DFT results

r²SCAN predicts that the N-Ta pair ($\mathrm{N_{O}}$–$\mathrm{Ta_{Zr}}$) in monoclinic zirconia (space group #14) (C1-symmetric defect at the 4-fold O site, q = -1) has a N–Ta bond length at the defect of 2.083 Å and a net μ$_{spin}$ of 1 μ_B.